Simulation summary

Compound; Space group; System; Theory; Remark; Result
Ge2SiC; P3m1; neutral Ge vacancy (next to 1 C), 32-atom cell; DFT-PBEsol; -; density of states within about 0.4 eV of the Fermi level 0.162 states/eV per atom
ordered Hf₀.₅Ti₀.₅N; P3m1, no. 156; Mo atom occupying a Hf lattice site (site 2 of 3), 1-in-12 replacement; DFT-PBE; -; density of states within about 0.4 eV of the Fermi level 0.367 states/eV per atom
AlRhCo₂; Pmmm, no. 47; Ag atom occupying a Rh lattice site, dopant: Ag, 12.5%; DFT-PBEsol; -; "density of states within about 0.4 eV of the Fermi level 1.324 states/eV per atom; spin polarisation near the Fermi level -36.75 %; net spin moment of the cell 19.74 μB; largest spin moment on one atom 1.086 μB"
FeRu₃Zn₂Ge₂; I4mm, no. 107; -; DFT-PBEsol; -; "density of states within about 0.4 eV of the Fermi level 0.807 states/eV per atom; spin polarisation near the Fermi level -47.16 %; largest spin moment on one atom 2.058 μB"
lanthanum hexaboride; Pm-3m, no. 221; Ca atom occupying a La lattice site, 1-in-4 replacement; LAK; -; density of states within about 0.4 eV of the Fermi level 0.114 states/eV per atom
Hf₃SSe₄Te; P3m1, no. 156; Br atom occupying a Te lattice site, 1-in-4 replacement; DFT (LDA); doubtful; density of states within about 0.4 eV of the Fermi level 0.180 states/eV per atom
HfOs₂; P6₃/mmc, no. 194; Zr atom occupying a Hf lattice site, 1-in-12 replacement; DFT-PBE; -; density of states within about 0.4 eV of the Fermi level 0.896 states/eV per atom
TaW₂N₃; P-6m2, no. 187; neutral W vacancy, 24 atoms per supercell; DFT-PBEsol; -; density of states within about 0.4 eV of the Fermi level 0.249 states/eV per atom
Ti₃Pt; Pm-3n, no. 223; -; DFT-PBE; -; density of states within about 0.4 eV of the Fermi level 1.189 states/eV per atom
ordered FeSn₀.₅Ge₀.₅; P-6m2, no. 187; -; RPBE; -; "density of states within about 0.4 eV of the Fermi level 0.843 states/eV per atom; spin polarisation near the Fermi level -33.27 %; largest spin moment on one atom 1.777 μB"
yttrium hexaboride; Pm-3m, no. 221; neutral B vacancy, 28 atoms per supercell; DFT-r2SCAN; -; density of states within about 0.4 eV of the Fermi level 0.139 states/eV per atom
NbWMo₂S₈; P1, no. 1; As atom occupying a S lattice site (site 5 of 8), 1-in-24 replacement; r2SCAN+D3(BJ); doubtful; density of states within about 0.4 eV of the Fermi level 0.286 states/eV per atom
HfTiC; R3m; P substituting for C, under +0.5% of biaxial strain in the (0001) plane, 25% P; DFT-PBEsol; -; density of states within about 0.4 eV of the Fermi level 0.661 states/eV per atom
niobium disulfide; -; two-dimensional (2D) nanosheet; DFT-PBE; doubtful; density of states within about 0.4 eV of the Fermi level 0.673 states/eV per atom
cubic titanium carbide; -; Bi atom occupying a Ti lattice site, 1-in-16 replacement; DFT-PBE; -; density of states within about 0.4 eV of the Fermi level 0.224 states/eV per atom
Zr₃CN₂; P-3m1, no. 164; -; r2SCAN+rVV10; -; density of states within about 0.4 eV of the Fermi level 0.276 states/eV per atom
ordered Hf₀.₂₅Ti₀.₇₅Si₂; Amm2, no. 38; neutral Si vacancy (next to 2 Hf, 4 Si and 2 Ti), 36 atoms per supercell; DFT-PBEsol; -; density of states within about 0.4 eV of the Fermi level 0.297 states/eV per atom
TaNbTe4; P-6m2; neutral Te vacancy (next to 3 Ta), 24-atom cell; DFT (LDA); doubtful; density of states within about 0.4 eV of the Fermi level 0.753 states/eV per atom
Ti2Cu; I4/mmm; Au substituting for Cu, 20% Au; SCAN; -; density of states within about 0.4 eV of the Fermi level 0.669 states/eV per atom
WRuSi; P31m; -; DFT-r2SCAN; doubtful: the average over energy may be far from the value at the Fermi level itself, and can even change the other way; density of states within about 0.4 eV of the Fermi level 0.798 states/eV per atom
arsenic; Cmce, no. 64; neutral As self-interstitial, 24 atoms per supercell; DFT-r2SCAN; -; density of states within about 0.4 eV of the Fermi level 0.237 states/eV per atom
MgCd₂Ag₃; P-3m1, no. 164; -; optB88-vdW; -; density of states within about 0.4 eV of the Fermi level 0.263 states/eV per atom
modified-fluorite ruthenium dioxide; -; Cl atom occupying an O lattice site, 1-in-16 replacement; DFT-PBEsol; doubtful: the average over energy may be far from the value at the Fermi level itself, and can even change the other way; density of states within about 0.4 eV of the Fermi level 0.496 states/eV per atom
V₄ON₃; Pm-3m, no. 221; -; DFT-r2SCAN; -; "density of states within about 0.4 eV of the Fermi level 0.877 states/eV per atom; shear modulus (Hill average) 124.2 GPa; Young's modulus (Hill average) 329.9 GPa; highest zone-centre vibration of the computed cell 529.6 cm⁻¹; energy of mixing from VO and VN in the Fm-3m structure -9.757 meV/atom; Poisson's ratio (Hill average) 0.328"